Calculated properties

With r2SCAN meta-GGA, we obtain for ZnNa$_2$Cs$_3$F$_9$ (space group P-3m1) a magnetisation of 0.092 T and a spin polarisation at Fermi level of -100 %.
Calculations on ordered Ba$_{0.5}$Sr$_{0.5}$CaIn (space group P-3m1) with r2SCAN meta-GGA yield a magnetisation of 0.082 T and a spin polarisation at Fermi level of -39 %.
With r2SCAN meta-GGA, we obtain for RhCo$_2$Zr$_3$ (space group P4/mmm) a magnetisation of 0.29 T and a spin polarisation at Fermi level of 47 %.
Calculations on VLiCs$_2$F$_6$ (space group C2/m) with r2SCAN+U yield a magnetisation of 0.14 T.